DFT results

1. YSc2N3 (space group Immm, No. 71), (010) slab, slab thickness = 4.6 Å: LDA surface energy 1.3 J/m²
2. GaAl2Sb3 (space group P3m1), (11-20) surface, 4.4 Å film: GGA-PBE (remark: doubtful: it includes the strain energy of another functional's geometry) surface energy 0.4 J/m²
3. wurtzite GaSb (space group P63mc), (11-20) surface, 8.6 Å film: GGA-PBEsol surface energy 0.5 J/m²
4. SrCu2O3 (space group Cmmm, No. 65), (100) slab, slab thickness = 3.9 Å: SevenNet-0 (machine-learned potential) surface energy 0.8 J/m²
5. MgZnNF (space group P-6m2, No. 187), (11-20) slab, slab thickness = 5.3 Å: PBEsol+D3 (remark: doubtful: it includes the strain energy of another functional's geometry) surface energy 1.0 J/m²
6. CrB-type NiB, (001) slab, slab thickness = 7.4 Å: GGA-PBE (remark: doubtful: it includes the strain energy of another functional's geometry) surface energy 2.6 J/m²
7. Zr2Si (space group I4/mcm), (101) surface, 6.2 Å film: GGA-PBE (remark: doubtful: it includes the strain energy of another functional's geometry) surface energy 2.0 J/m²
8. hexagonal La2O3 (space group P-3m1), (0001) surface, 18.1 Å film: LDA (remark: doubtful: it includes the strain energy of another functional's geometry) surface energy 0.9 J/m²
9. MnP-type ZrTe (space group Pnma, No. 62), (010) slab, slab thickness = 7.6 Å: GGA-PBE surface energy 0.9 J/m²
10. TiB (space group Pnma, No. 62), (001) slab, slab thickness = 9.1 Å: GGA-PBEsol surface energy 3.4 J/m²
11. β-Mg2Si, (110) slab, slab thickness = 11.2 Å: PET-OMAD-S (machine-learned potential) surface energy 0.9 J/m²
12. LiI (space group Fm-3m), (110) surface, 10.5 Å film: LAK (remark: doubtful: it includes the strain energy of another functional's geometry) surface energy 0.2 J/m²